Computed values

Within N12, the (100) surface of SrCaTe4 (P4/nbm) (13.7 Å film) is found to have an ionization energy of 4.26 eV.
The (11-20) surface of CsReF6 (R-3) (8.0 Å film) was studied in DFT-HSE06, where its ionization energy equals 7.33 eV.